r²SCAN+rVV10 gives antipolar orthorhombic (Pbca) Hf0.5Zr0.5O2 with Ba on 3.12% of the cation sites and compensating vacancies on 1.56% of the O sites (clamped to the polar phase's (001) plane at +3% biaxial strain, in its own lowest orientation, one quasi-random Zr16Hf15BaO63 cell) an effective coordination number of Ba of 7.4, a mean bond length of Ba of 2.663 Å, an effective coordination number of Hf of 6.6, a mean bond length of Hf of 2.145 Å, an effective coordination number of Zr of 6.6 and a mean bond length of Zr of 2.164 Å. r²SCAN+rVV10 gives the antipolar Pbca phase of Hf0.5Zr0.5O2 with Ba and Ta substituted on 3.12% and 6.25% of the cation sites, respectively (fully relaxed, single Zr15Hf14Ta2BaO64 SQS) an effective coordination number of Ba of 7.1, a mean bond length of Ba of 2.497 Å, an effective coordination number of O of 3.3 and a mean bond length of O of 2.134 Å.